DFT results

compound, space group, theory, remark, result
ordered Sn0.75Ge0.25O2, "R-3, #148", HISS, -, "maximum zone-centre vibrational frequency of the computational cell 738.9 cm-1; E_mix (ref. SnO2 and GeO2, both Pa-3) 5.899 meV atom⁻¹"
SrPtTeO6, "P312, #149", r2SCAN+D3(BJ), without LO-TO splitting, highest-frequency Γ mode without LO–TO splitting 682 cm-1